Computed values

crystal  method  remark  result
a single Mo adatom at an A step (with a square microfacet) of Re(0001)  transition-state theory on PBEsol with r2SCAN+rVV10's prefactor  the same calculation in r2SCAN+rVV10 missed its lab check on barriers  on-terrace surface-diffusion hopping rate per path at 25 °C 12000 s⁻¹; on-terrace surface-diffusion hopping rate per path at 100 °C 600000 s⁻¹; on-terrace surface-diffusion hopping rate per path at 250 °C 5e+07 s⁻¹; on-terrace surface-diffusion hopping rate per path at 400 °C 5.9e+08 s⁻¹
Au monomer at a close-packed step on V(110)  transition-state theory on RPBE with PBEsol's prefactor  the same calculation in r2SCAN+rVV10 missed its lab check on barriers; the program warned about an electronic state  on-terrace surface-diffusion hopping rate per path at 25 °C 2.2e+07 s⁻¹; on-terrace surface-diffusion hopping rate per path at 100 °C 1.9e+08 s⁻¹; on-terrace surface-diffusion hopping rate per path at 250 °C 2.3e+09 s⁻¹; on-terrace surface-diffusion hopping rate per path at 400 °C 8.9e+09 s⁻¹
a single Zr adatom at a B step (with a triangular microfacet) of Al(111)  transition-state theory on r2SCAN+rVV10  this method missed its lab check on barriers; the adatom is metastable, as it's lower once it enters or rearranges the surface; the prefactor is assumed, and may be tenfold off  on-terrace surface-diffusion hopping rate per path at 25 °C 1.7e+08 s⁻¹; on-terrace surface-diffusion hopping rate per path at 100 °C 1.1e+09 s⁻¹; on-terrace surface-diffusion hopping rate per path at 250 °C 9.6e+09 s⁻¹; on-terrace surface-diffusion hopping rate per path at 400 °C 3.2e+10 s⁻¹
single iron adatom at the B-type step edge, with its triangular microfacet, on gold (111)  transition-state theory on PBEsol with r2SCAN+rVV10's prefactor  the same calculation in r2SCAN+rVV10 missed its lab check on barriers  on-terrace surface-diffusion hopping rate per path at 25 °C 1.3e+11 s⁻¹
single aluminum adatom at the B-type step edge, with its triangular microfacet, on palladium (111)  transition-state theory on RPBE with PBEsol's prefactor  the same calculation in r2SCAN+rVV10 missed its lab check on barriers; the adatom is metastable, as it's lower once it enters or rearranges the surface; the slab's magnetism may be an artefact; only a scale, as the barrier is under 3 kT  on-terrace surface-diffusion hopping rate per path at 400 °C 3.2e+11 s⁻¹
a single Mg adatom at an A step (with a square microfacet) of Ir(111)  transition-state theory on PBEsol with r2SCAN+rVV10's prefactor  the same calculation in r2SCAN+rVV10 missed its lab check on barriers; only a scale, as the barrier is under 3 kT  on-terrace surface-diffusion hopping rate per path at 250 °C 2.6e+11 s⁻¹; on-terrace surface-diffusion hopping rate per path at 400 °C 4.4e+11 s⁻¹
single molybdenum adatom at the B-type step edge, with its triangular microfacet, on magnesium (0001)  transition-state theory on r2SCAN+rVV10  this method missed its lab check on barriers; the adatom is metastable, as it's lower once it enters or rearranges the surface; functionals disagree on its spin; only a scale, as the barrier is under 3 kT  on-terrace surface-diffusion hopping rate per path at 25 °C 3.3e+11 s⁻¹; on-terrace surface-diffusion hopping rate per path at 100 °C 4.1e+11 s⁻¹; on-terrace surface-diffusion hopping rate per path at 250 °C 5.3e+11 s⁻¹; on-terrace surface-diffusion hopping rate per path at 400 °C 6.1e+11 s⁻¹
single tin adatom at an A-type step, with its square microfacet, on Rh(111)  transition-state theory on PBEsol  the same calculation in r2SCAN+rVV10 missed its lab check on barriers; only a scale, as the barrier is under 3 kT  on-terrace surface-diffusion hopping rate per path at 250 °C 8.9e+10 s⁻¹; on-terrace surface-diffusion hopping rate per path at 400 °C 1.7e+11 s⁻¹
a single Ti adatom at an A step (with a square microfacet) of Hf(0001)  transition-state theory on r2SCAN+rVV10 with PBEsol's prefactor  this method missed its lab check on barriers; the slab's magnetism may be an artefact  on-terrace surface-diffusion hopping rate per path at 25 °C 3.7e+08 s⁻¹; on-terrace surface-diffusion hopping rate per path at 100 °C 2.1e+09 s⁻¹; on-terrace surface-diffusion hopping rate per path at 250 °C 1.4e+10 s⁻¹; on-terrace surface-diffusion hopping rate per path at 400 °C 4.2e+10 s⁻¹
a single Ti adatom at an A step (with a square microfacet) of Pt(111)  transition-state theory on RPBE with PBEsol's prefactor  the same calculation in r2SCAN+rVV10 missed its lab check on barriers  on-terrace surface-diffusion hopping rate per path at 25 °C 2e+09 s⁻¹; on-terrace surface-diffusion hopping rate per path at 100 °C 9.4e+09 s⁻¹; on-terrace surface-diffusion hopping rate per path at 250 °C 5.3e+10 s⁻¹; on-terrace surface-diffusion hopping rate per path at 400 °C 1.4e+11 s⁻¹
single cobalt adatom at the B-type step edge, with its triangular microfacet, on titanium (0001)  transition-state theory on r2SCAN+rVV10 with PBEsol's prefactor  this method missed its lab check on barriers; the program warned about an electronic state; only a scale, as the barrier is under 3 kT  on-terrace surface-diffusion hopping rate per path at 400 °C 2.2e+11 s⁻¹